Simulation summary

According to r2SCAN, V_O–S complex near the a-Al2O3/a-InGaZnO4 interface (1.5 Å into the a-InGaZnO4 from interface 1) (remark: one site in one model; the carrier is trapped on other atoms nearby; not checked against measurements) has a binding energy with respect to atomic S (positive = exothermic binding), q = +1 → +1 of 3.23 eV and a binding energy with respect to atomic S (positive = exothermic binding), q = 0 → 0 of 4.53 eV.